DFT results

rhombohedral Pb3MgSe2Te2 (space group R3m), -1% biaxial strain in the (10-10) plane
functional: PBEsol
volume per atom: 29 Å3/atom

monoclinic B4N2AsP (space group Pm), at 3 GPa
functional: PBEsol
min. optical phonon freq. at Γ (imag. as negative): 158.2 1/cm

orthorhombic Lu2ZnSb (space group Amm2)
functional: HSE06
remark: doubtful: it includes the strain energy of another functional's geometry
enthalpy of formation: -0.7 eV per atom

Zr3S5Se (space group R3)
functional: vdW-DF2
volume per atom: 26 Å3/atom

tetragonal Cd4HgSeTe4 (space group I-4), -1.2% uniaxial strain along [110]
functional: HSE06
calculated band gap Eg: 1.1 eV

tetragonal Hg4SSe3 (space group P-4m2)
functional: PBEsol
bulk modulus: 54 GPa

Sr3CaSO3 (space group Amm2)
functional: HSE06
calculated band gap Eg: 3.9 eV

rhombohedral potassium niobate, +2% biaxial strain in the (11-20) plane
functional: HSE12s
calculated band gap Eg: 3.9 eV

trigonal CaScNi2Ga2 (space group P-3m1)
functional: HISS
electronic DOS in a window of about ±0.2 eV centered on the Fermi energy: 0.534 states/eV per atom

trigonal V2STe3 (space group P-3m1)
functional: PBEsol+DMFT
largest persistent d-electron local moment in the paramagnet: 0.755 μ_B
highest instantaneous on-site magnetic moment of the d electrons: 1.998 μ_B
quasiparticle mass enhancement factor m*/mb: 1.679

tetragonal ScAgOSe (space group P4/nmm)
functional: MACE-MPA-0 (machine-learned potential)
enthalpy of formation: -1.8 eV per atom

trigonal Ta4TiCN4 (space group P3m1)
functional: PBEsol+SOC
electronic DOS in a window of about ±0.2 eV centered on the Fermi energy: 0.395 states/eV per atom
maximum atom-resolved spin moment: 0.419 μ_B
largest magnitude of the atomic orbital moment μL: 0.015 μ_B

orthorhombic CaGeF4 (space group Amm2)
functional: r2SCAN
hole conductivity effective mass (directional harmonic mean): 2.931 m_e
G_Hill: 27.92 GPa
isotropic Young's modulus in the Voigt–Reuss–Hill (VRH) scheme: 73.49 GPa
ν_VRH: 0.316
polycrystalline longitudinal sound velocity: 5.293 km s⁻¹

PdAuNiSn2 (space group P3m1), +1% biaxial strain in the (10-10) plane, other dimensions held
functional: PBEsol
electronic DOS in a window of about ±0.2 eV centered on the Fermi energy: 0.416 states/eV per atom
E_strain: 2.913 meV atom⁻¹
mean in-plane stress (negative in compression): 2.500 GPa

trigonal BaLaPt2Zn2 (space group P-3m1)
functional: BLYP
G_Hill: 16.76 GPa
isotropic Young's modulus in the Voigt–Reuss–Hill (VRH) scheme: 45.99 GPa
elastic tensor component C11: 92.25 GPa
elastic tensor component C12: 69.32 GPa
elastic tensor component C13: 41.26 GPa
elastic tensor component C33: 69.45 GPa

monoclinic La6Sb3SeS2 (space group C2/m)
functional: PBEsol
volume per atom: 30 Å3/atom

monoclinic ScInN2 (space group C2/m), +2.4% uniaxial strain along [001]
functional: EV93
calculated band gap Eg: 1.6 eV

trigonal BaSrCa2O2S2 (space group P3m1)
functional: HSE06
calculated band gap Eg: 4.3 eV

rhombohedral Sc2ZnO4 (space group R3m)
functional: r²SCAN+D3(BJ)
remark: without LO-TO splitting
highest phonon wavenumber at q = 0 (without LO–TO splitting): 671 1/cm

WVS2Se2 (space group P-6m2)
functional: r²SCAN+D3(BJ)
remark: doubtful: the gap is so narrow that the bands may be crossed or inverted
calculated band gap Eg: 0.1 eV

monoclinic Zn6Te5S (space group Cm), +1% biaxial strain in the (001) plane
functional: HSE06+D3(BJ)
calculated band gap Eg: 1.4 eV

Y2AgAuTe (space group P-6m2)
functional: PBEsol
volume per atom: 26 Å3/atom

alpha-SnO (space group P4/nmm), -1% uniaxial strain along [110]
functional: r2SCAN
calculated band gap Eg: 0.0 eV
expt.: unstrained SnO (P4/nmm): band gap 0.7 eV (indirect, optical absorption)

tetragonal Al3N2As (space group I-4m2)
functional: HISS
remark: doubtful
calculated band gap Eg: 0.7 eV